Simulation summary

SnS2 (space group P63/mmc) by PBE+D3(BJ) => total energy with respect to the P63mc structure 274.9 meV/atom
Sn2S3Se (space group Cm), at 6 GPa by r2SCAN+D3(BJ) => volume 21 Å³/atom
Sn2Ag5Li (space group Pm) by LAK (remark: doubtful: it includes the strain energy of another functional's geometry) => formation enthalpy 0.1 eV per atom
FeP (iron(III) phosphide) (space group Pnma), constrained to the FeAs lattice by r2SCAN meta-GGA => magnetic moment per atom 0.0 μB/atom